Compound	Case	Theory	Remark	C_Q(¹⁷O) [MHz]	EFG tensor asymmetry
low-density amorphous structure of InGaZnO4 at 5.53 grams per cubic centimetre	O atom (bonded to 1 In and 3 Zn at 1.92 to 2.06 Å), defect-free, quenched sample 6	DFT-r2SCAN	such values missed their lab check; a learned potential made the glass; the sign means little, as η is near 1	-2.02	0.96